Calculations on an ultrathin sheet of ordered Cd$_{0.5}$Zn$_{0.5}$F$_{2}$ (uniaxial Δa/a$_{0}$ = +2.4%, with a the shortest lattice vector) with HSE06@PBE yield an electron affinity χ of 4.3 eV. Calculations on an ultrathin sheet of ordered SnS$_{0.5}$Se$_{0.5}$ with GGA-PBEsol yield an electron affinity χ of 3.4 eV. Calculations on a sheet of Zn2PCl (on the lattice of Zn2PBr) with GGA-PBEsol (remark: doubtful) yield an electron affinity χ of 4.2 eV. Calculations on a sheet of ScSbSe2Te (+2% biaxial strain in its plane) with rSCAN (remark: doubtful) yield an electron affinity χ of 5.1 eV.